Compound & Symmetry & Functional & States at Fermi level with spin-orbit coupling [per eV per atom] \\
\hline
tetragonal As2 Au2 La1 & I4/mmm, tetragonal & r2SCAN & 0.41 \\
orthorhombic C1 Sn1 V3 & Cmcm, orthorhombic & r2SCAN & 0.39 \\
MoPt6Ga & P4/mmm & r2SCAN & 0.54 \\
orthorhombic Bi1 C1 Ge1 Sc4 & Cmcm, orthorhombic & r2SCAN & 0.69 \\